First-principles data

| Formula | Symmetry | Case | Theory | Remark | d_min(Mg–first shell) [Å] | Longest Mg bond length in the first coordination shell [Å] |
|---|---|---|---|---|---|---|
| MgScAl6 | P4/mmm | +1% biaxial strain in the (001) plane, other dimensions held | r2SCAN | doubtful: the k-mesh, or the interpolation on it, may be too coarse | 2.904 | 2.926 |
| CdI6Mg2 | #12 | - | HSE06+D3 | - | 2.914 | 2.926 |
| CrMg2N4Ta | #10 | - | HSE06 | - | 2.178 | 2.220 |
| MgO12V5 | #5 | - | HSE06 | - | 2.054 | 2.165 |
| Sr2MgGa2As4 | C2/m | - | r2SCAN | - | 2.767 | 3.309 |
| Mg2Ta2O7 | C2/m | - | r2SCAN | - | 2.007 | 2.280 |
| Mg2PbTe4Zn | #6 | - | r2SCAN | - | 2.782 | 2.954 |
| CdMg2S4Zn | #8 | - | r2SCAN | - | 2.425 | 2.455 |
| MgGa | C2/m | - | r2SCAN | - | 2.878 | 3.311 |